First-principles data

Formula	Symmetry	Theory	Direct absorption edge (α = 1 μm⁻¹) [eV]	Computed absorption onset relative to the band gap [eV]	Direct absorption edge (α = 10 μm⁻¹) [eV]	Optical absorption coefficient for vertical transitions at a wavelength of 589 nm [per μm]	Ideal solar cell efficiency η (thickness L = 0.5 μm, direct absorption) [%]
CdRbB3O6	No. 15	r2SCAN shifted to the HSE06 gap	6.05	0.54	7.10	0.00	0.0